At the r2SCAN level, PtZrO4 [P-421m, No. 113] shows a ΔHf of -2.10 eV per atom.
At the r2SCAN level, BeGaBr3 [P21/c, No. 14] shows a ΔHf of -0.90 eV per atom.
According to r2SCAN+U, Th2S3-type titanium(III) oxide [Pnma, No. 62] has a ΔHf of -3.08 eV per atom. In experiments on Ti2O3 (R-3c), the formation enthalpy is -1521.6 kJ/mol (298 K).
At the r2SCAN level, Cs2ZnZrSe4 [Fddd, No. 70] shows a ΔHf of -1.32 eV per atom.